First-principles data

With HSE, we obtain for the Sc5CoAg4 (110) surface (P4/mmm) (9.2 Å film) a computed band gap of 0.00 eV. Calculations on the BeZn2SSe2 (100) surface (Imm2) (5.7 Å film) with HLE17 yield an electron affinity of 4.23 eV. Calculations on the neutral helium interstitial in AuInSn (F-43m) (24-atom cell, from the pure elements) with optB88-vdW (remark: doubtful: it includes the strain energy of another functional's geometry) yield a formation energy of 0.48 eV. With HSE, we obtain for neutral antisite strontium on the manganese sublattice in Sr2MnS2F2 (P-4m2) (28-atom cell, from the pure elements) (remark: doubtful: it includes the strain energy of another functional's geometry) a formation energy of 0.01 eV. Calculations on RbLiSnBr3Cl3 (P1) with r²SCAN (remark: doubtful) yield a hole mass (harmonic mean over directions) of 3.200 m_e. Calculations on a neutral N interstitial in Ti3TaAl2N2 (P3m1) (32-atom cell, from the pure elements) with rSCAN (remark: doubtful: it includes the strain energy of another functional's geometry) yield a formation energy of -1.29 eV. With HSE, we obtain for a film with its surfaces parallel to the (110) planes of MgYAuAg (about 7 Å thick, with Hg for the outermost Ag) a density of states within about 0.2 eV of the Fermi level of 0.581 states/eV per atom. Calculations on Nb4C2SiGe (P-6m2) with GGA-PBEsol (remark: without LO-TO splitting) yield a highest zone-center phonon frequency of 626 cm-1. With r²SCAN, we obtain for Zn substituting for Ge (4-fold site) in Ge3N4 (I41/amd) (1 in 12) (remark: doubtful: the moment doesn't fit the electron count, so bands are partly filled on this k-mesh) a net spin moment of the cell of 1.249 μB and a largest spin moment on one atom of 0.131 μB. Calculations on the hexagonal niobium disilicide (11-20) surface (8.7 Å film) with GGA-PBEsol yield a surface energy of 2.27 J/m2. Calculations on the Ta5Ga3 (100) surface (I4/mcm) (10.2 Å film) with r2SCAN+SOC yield a work function of 4.47 eV. With GGA-PBEsol, we obtain for the (11-20) surface of CdHg2Zn2Se5 (R3m) (8.4 Å film) an ionization energy of 5.55 eV. Calculations on the SrBeAsH (11-20) surface (P3m1) (5.9 Å film) with r2SCAN+D3(BJ) yield a computed smallest direct gap of 1.675 eV. Calculations on SrCuInSeS2 (Cmc21) with HSE (remark: doubtful: it includes the strain energy of another functional's geometry) yield an energy of mixing from SrCuInS3 and SrCuInSe3 in the Cmcm structure of -3.82 meV/atom. With rMS-RPBEl, we obtain for an arsenic atom occupying a phosphorus lattice site in dittmarite-type KH2CoPO5 (1 in 4) (remark: doubtful: it includes the strain energy of another functional's geometry) a substitution energy of 3.20 eV. With r²SCAN, we obtain for Cd8GaP15 (P1) a computed widest gap near the Fermi level of 0.521 eV and a computed gap between filled and empty levels of 0.521 eV. Calculations on a neutral iron monovacancy in TbFe4Al8 (I4/mmm) (26-atom cell) with GGA-PBEsol yield a density of states within about 0.4 eV of the Fermi level of 1.066 states/eV per atom, a spin polarisation near the Fermi level of -57.32 %, a net spin moment of the cell of 20.05 μB and a largest spin moment on one atom of 5.929 μB. With GGA-PBEsol, we obtain for inverse perovskite La3InN a density of states within about 0.4 eV of the Fermi level of 0.557 states/eV per atom. With PBEsol+SOC, we obtain for the Cu3Au-type Pt3In (111) surface (6.9 Å film) a density of states within about 0.2 eV of the Fermi level of 0.873 states/eV per atom. Calculations on La2ZrRh4Sb3 (P-4m2) with r²SCAN yield a lattice constant a of 4.401 Å and a lattice constant c of 11.18 Å. Calculations on 1T-platinum diselenide (P-3m1) with TASK yield a density of states within about 0.4 eV of the Fermi level of 0.176 states/eV per atom. Calculations on a neutral zinc monovacancy (4-fold site) in Ba2MgZn3Al4 (P-4m2) (30-atom cell) with r²SCAN yield a mean outward shift of the defect site's first shell of neighbours of 0.232 Å and a largest shift of a host atom of 0.258 Å. With GGA-PBEsol, we obtain for a neutral cobalt monovacancy in CoPtNi2 (I-4m2) (32-atom cell) a density of states within about 0.4 eV of the Fermi level of 1.330 states/eV per atom, a spin polarisation near the Fermi level of -51.83 %, a net spin moment of the cell of 26.47 μB and a largest spin moment on one atom of 1.905 μB. With HSE12, we obtain for Nb9Te16Se2 (Cm) (far pair) a density of states within about 0.4 eV of the Fermi level of 0.310 states/eV per atom.